{"formula": "half-Heusler MgCuSn", "xc": "r2SCAN", "density [g/cm³]": 5.82, "atomisation energy per atom [eV atom⁻¹]": 3.14, "density of states at the Fermi level [per eV per atom]": 0.326}
{"formula": "trirutile-type Bi2MgO6", "xc": "r²SCANh", "net spin moment [μ_B/atom]": 0.00}
{"formula": "tetragonal BaOs2B2", "sg": "I4/mmm", "case": "(0 0 1) slab", "xc": "r2SCAN", "surface energy σ [J/m²]": 0.78}
{"formula": "monoclinic AgBiCl6", "sg": "C2", "xc": "r2SCAN", "clamped-ion permittivity ε_∞ computed with the r2SCAN functional": 4.68}
{"formula": "trigonal NbNi2Pt6", "sg": "P-31m", "xc": "PBE", "net spin moment [μ_B/atom]": 0.00}
{"formula": "tetragonal ThPt3Hg", "sg": "I4/mmm", "case": "NM calculation", "xc": "r²SCAN+rVV10", "formation energy from the elements [eV atom⁻¹]": -0.80}
{"formula": "Si: silicon with 2 Pd and 1 H added, in charge state −1, structure 4a9ee9", "xc": "PBEsol", "net change in energy since the start [eV]": 0.09}
{"formula": "Au contact to InP(110) with 1 monolayers of interfacial MgS", "xc": "PBEsol", "log10 of the midgap density of states [per eV and cm²]": 13.57}
{"formula": "cubic CsMgPO4·6H2O", "sg": "F-43m", "xc": "r2SCAN", "computed band-gap energy [eV]": 5.33}
{"formula": "KLiO", "sg": "Cmce", "xc": "r2SCAN", "cell volume per atom [Å3/atom]": 15.9}
{"formula": "hexagonal Er2CuP2", "sg": "P6_3/mmc", "xc": "r2SCAN", "remark": "4f moments left out", "net spin moment [μ_B/atom]": 0.00}
{"formula": "monoclinic PdInCl7", "sg": "C2/m", "case": "(1 1 0) slab", "xc": "r²SCAN+rVV10", "surface energy σ [J/m²]": 0.22}